Simulation summary

With r²SCAN, we obtain for PdAuZn (space group I4mm, no. 107) an unscreened plasma energy of the conduction electrons of 7.07 eV, a smallest eigenvalue of the unscreened plasma frequency tensor of 6.87 eV, a LSPR quality factor −ε′/ε″ (λ = 633 nm) of 1.3, a fraction of incident sunlight absorbed by an opaque specimen of 26 %, a luminous transmittance of a 10 nm thick film of 38 % and a bandwidth of hyperbolic dispersion of 0.00 eV.